An Y dopant on an Al site (Y_Al) in cubic GaAl3P4 (space group P-43m, no. 215) (alloy with ordered site occupancies) was studied in DFT (r2SCAN), where its Bader charge of the Y atom (defect charge 0) equals 1.84 e.